At the DFT-PBEsol level, Pb substituting for Bi (4-fold site) in Ba2Pd4SbBi3 in C222 (1 in 9) shows a DOS within ~0.4 eV of E<sub>F</sub> of 0.525 states/eV per atom.
According to rVV10, FeRhSe<sub>2</sub> in #115 has a C<sub>33</sub> of 39.94 GPa, a C<sub>44</sub> of 11.02 GPa and a Poisson's ratio (Hill) of 0.270.
At the DFT-r2SCAN level, Sc<sub>6</sub>ZnSe<sub>5</sub>(010) in #12 (17.2 Å film) shows a surface formation energy of 0.92 J/m^2.
According to DFT (LDA), Zr<sub>3</sub>S<sub>2</sub>Te<sub>2</sub>Se<sub>2</sub> in #1 has a DOS within ~0.4 eV of E<sub>F</sub> of 0.173 states/eV per atom.
At the AM05 level, a neutral La vacancy (VLa) (site 5 of 5) in MgLa<sub>14</sub>Bi in #123 (32-atom cell) shows a DOS within ~0.4 eV of E<sub>F</sub> of 1.470 states/eV per atom.
According to DFT-HSE06, a (001) film of HfZr2Rh3 (about 15 Å thick (on the ordered crystal's own axes), with Ni for the outermost Rh) has a computed VBM–CBM gap of 0.00 eV.
According to EAM (force field), Fe5CoPd4 in Pmmm has a V/N of 13.0 A^3/atom.
According to DFT-HSE06, Sc<sub>4</sub>Rh<sub>2</sub>CoPd(10-10) in #166 (5.2 Å film) has a computed VBM–CBM gap of 0.00 eV.
At the BEEF-vdW level, Hf<sub>4</sub>CuZn in #124 (remark: doubtful: it includes the strain energy of another functional's geometry) shows a ΔE<sub>f</sub> of -0.07 eV atom⁻¹.
At the DFT-r2SCAN level, neutral Ta on the Ir site (TaIr) (next to 6 Co, 2 Ir, 2 Ta and 2 Ti) in TiTaIr<sub>2</sub>Co<sub>4</sub> in #25 (32-atom cell, from the pure elements) shows a formation energy of 1.12 eV.
At the PET-OMAD-S (machine-learned potential) level, a Hf-on-Y substitution (HfY) in YAlGe in #139 (1 in 10) shows a substitutional energy of 0.91 eV.
At the PET-OMAD-S (machine-learned potential) level, the (110) surface of Sc3RuPt2 in P4/mmm (4.6 Å film) shows a surface formation energy of 1.52 J/m^2.
According to optB88-vdW, Mg<sub>2</sub>Au<sub>4</sub>AgAl in #166 has a DOS within ~0.4 eV of E<sub>F</sub> of 0.257 states/eV per atom.
According to DFT-HSE06, rhombohedral BaBiO3 in R-3 has a computed maximum bandgap in the neighbourhood of the Fermi energy of 0.764 eV and a computed electronic gap between occupied and empty levels of 0.764 eV.
According to DFT-HSE06, C substituting for N in In4NP2As in Pmm2 (1 in 4) has a DOS within ~0.4 eV of E<sub>F</sub> of 0.137 states/eV per atom.
According to DFT-HSE06, an Al-on-Fe substitution (AlFe) (next to 8 Co and 6 Fe) in Fe<sub>6</sub>Co<sub>5</sub>Pt in #164 (1 in 18) has a DOS within ~0.4 eV of E<sub>F</sub> of 0.245 states/eV per atom, a spin polarization around the Fermi energy of -18.77 %, a net spin magnetisation per cell of 87.04 Bohr magnetons and a maximum spin magnetic moment on a single atom of 3.558 Bohr magnetons.